First-principles data

When BaRh3Pb2 (P6/mmm) is calculated with DFT (PBEsol), the volume per atom is 21.6 Å³ per atom. We ran PET-OMat-S (machine-learned potential) on rhombohedral strontium bismuth bromide (Sr₂BiBr) (R3̄m, rhombohedral) and found that its incompressibility is 19 GPa. When orthorhombic MgGeSbAs (I2₁2₁2₁, orthorhombic) (1 + 1 superlattice) is calculated with PET-MAD-S 1.6 (machine-learned potential), the Debye temperature from elastic wave velocities is 251.3 K. When Sr6SnSiO2 (P4/mmm) (2 + 2 superlattice) is calculated with DFT (PBEsol), the ΔH_f is -1.47 eV/atom. We ran AM05+SOC on CaYSeS (P4/mmm) (1 + 1 superlattice) and found that its density of states within about 0.4 eV of the Fermi energy is 0.310 states/eV per atom. We ran PBEsol+DMFT on trigonal Fe₂In intermetallic (P3̄m1, trigonal) and found that its largest local d moment surviving at long times in the paramagnet is 2.040 μB and its maximum equal-time d-shell moment is 2.438 μB. We ran hybrid DFT (HSE06) on monoclinic ordered In₀.₇₅Ga₀.₂₅Te₀.₂₅Se₀.₂₅S₀.₅ (Pm, monoclinic) (3 + 3 superlattice) and found that its computed band gap is 1.35 eV. We ran vdW-DF2 on tetragonal InCrFBr₂ (P4/mmm, tetragonal) and found that its density of states within about 0.4 eV of the Fermi energy is 0.170 states/eV per atom, its spin polarization around the Fermi energy is 99.87 % and its highest spin magnetic moment among all atomic sites is 3.809 μB. When monoclinic cobalt palladium platinum silicide (CoPdPt₆Si₄) (Pm, monoclinic) is calculated with hybrid DFT (HSE06), the density of states within about 0.4 eV of the Fermi energy is 0.211 states/eV per atom. We ran MGGAC on orthorhombic ordered Sr₀.₅Ca₀.₅AuZn (Pmc2₁, orthorhombic) (1 + 1 superlattice) and found that its density of states within about 0.4 eV of the Fermi energy is 0.538 states/eV per atom. When monoclinic Co₃Ni intermetallic (C2/m, monoclinic) is calculated with LAK, the net magnetic moment μ is 1.57 μB per atom. When triclinic lanthanum yttrium iron carbide (LaYFe₂C₄) (P1, triclinic) (2 + 2 superlattice) is calculated with SevenNet-0 (machine-learned potential), the volume per atom is 13.1 Å³ per atom. When NbS2 (R3m) is calculated with r²SCAN+D3(BJ), the density of states within about 0.4 eV of the Fermi energy is 0.575 states/eV per atom. We ran hybrid DFT (HSE06) on cubic WFeCo₄ intermetallic (F4̄3m, cubic) (remark: doubtful: it includes the strain energy of another functional's geometry) and found that its ΔH_f is 0.23 eV/atom. When trigonal InAl₂NAs₂ (P3m1, trigonal) is calculated with revTPSS, the ΔH_f is -0.29 eV/atom. When Ti6GeSb (Amm2) (1 + 1 superlattice) is calculated with DFT (LDA), the density of states within about 0.4 eV of the Fermi energy is 1.049 states/eV per atom. When tetragonal ordered Ta₀.₅Nb₀.₅MnNi₂ (P4/mmm, tetragonal) (1 + 1 superlattice) is calculated with WC, the net magnetic moment μ is 0.61 μB per atom. When cubic zirconium carbide (Zr₄C) (Pm3̄m, cubic) is calculated with vdW-DF-cx, the density of states within about 0.4 eV of the Fermi energy is 1.150 states/eV per atom. When TiSiO4 (I41/amd) is calculated with HSE06+BSE, the binding energy of the lowest zero-momentum exciton is 0.466 eV, the lowest bright exciton energy is 4.073 eV and the index of refraction n at a wavelength of 589 nm accounting for electron-hole attraction is 2.377. When orthorhombic scandium hafnium arsenide (ScHf₂As) (Cmcm, orthorhombic) is calculated with DFT (r2SCAN), the a is 3.554 angstrom, the b-axis lattice constant is 10.68 angstrom, the lattice parameter c is 8.635 angstrom, the mass density is 9.664 g/cm^3, the average nearest-neighbour interatomic distance is 2.753 angstrom and the average bond length from As to its 9 closest atoms is 2.828 angstrom. We ran DFT (LDA) on a sheet of SnZnS2 (two layers, parallel, S over a hollow) and found that its density of states within about 0.2 eV of the Fermi energy is 0.270 states/eV per atom. We ran DFT (r2SCAN) on ScNbO4 (P21212) and found that its effective mass of electrons is 2.01 mₑ. We ran hybrid DFT (HSE06) on orthorhombic PdAuSn₈ intermetallic (C222, orthorhombic) (1 + 1 superlattice) and found that its density of states within about 0.4 eV of the Fermi energy is 0.329 states/eV per atom. We ran HISS on orthorhombic molybdenum platinum silicide (MoPtSi) (Pnma, orthorhombic) and found that its density of states within about 0.4 eV of the Fermi energy is 0.228 states/eV per atom. We ran MACE-MPA-0 (machine-learned potential) on fluorite-type SnO₂ (Fm3̄m, cubic) and found that its ΔH_f is -1.61 eV/atom. Measurements on SnO2 (tetragonal, P42/mnm) find a formation enthalpy of -577.6 kJ/mol (298.15 K). When Co10CuPd (P-6m2) (2 + 2 superlattice) is calculated with EAM (force field), the volume per atom is 11.6 Å³ per atom. When Rh4Ni (I4/mmm) is calculated with MACE-MPA-0 (machine-learned potential), the ΔH_f is 0.02 eV/atom. When trigonal InSn intermetallic (P3̄m1, trigonal) (2 + 2 superlattice) is calculated with vdW-DF3-opt1, the density of states within about 0.4 eV of the Fermi energy is 0.537 states/eV per atom. When tetragonal ordered LiTa₀.₅Nb₀.₅FeSn (P4̄m2, tetragonal) (1 + 1 superlattice) is calculated with DFT (LDA), the effective mass of electrons is 0.43 mₑ. When tetragonal La₄MgAgPb₂ intermetallic (P4/mmm, tetragonal) (1 + 1 superlattice) is calculated with PET-MAD-S 1.6 (machine-learned potential), the volume per atom is 31.1 Å³ per atom. When tetragonal scandium zirconium nitride (ScZrN₂) (P4/mmm, tetragonal) is calculated with DFT (PBEsol), the ΔH_f is -2.08 eV/atom. When trigonal lanthanum silver cadmium phosphide (LaAgCdP₂) (P3m1, trigonal) is calculated with DFT (r2SCAN), the ΔH_f is -0.83 eV/atom.